Simulation summary

When an atomically thin sheet of MoS₂ (molybdenum disulfide) (strained +0.8% along both in-plane axes) is calculated with GGA-PBEsol, the average distance from each atom to its closest neighbor is 2.396 Å, the z_max − z_min of the atomic positions is 3.100 Å, the shortest Mo–neighbor distance in the first coordination shell is 2.396 Å and the longest Mo–X distance (X = first-shell neighbor) is 2.396 Å.